ZnNi₄O₈(10-11) surface in R-3m, top layer 2 O, then 2 Ni by r2SCAN meta-GGA -> work function Φ 7.46 eV
NiPtF₂(01-111) surface in R-3m, top layer half a layer of Pt, then F by r²SCAN+rVV10 -> work function Φ 5.23 eV
Tb3Mn3Ga2Si in P-62m, (0001) surface, ending in Mn3Ga2 over Tb3Si by r2SCAN meta-GGA -> work function Φ 4.01 eV
D022-TiGa₃(101) surface in I4/mmm, top layer half a layer of Ga, then Ga and Ti by r2SCAN meta-GGA -> work function Φ 4.52 eV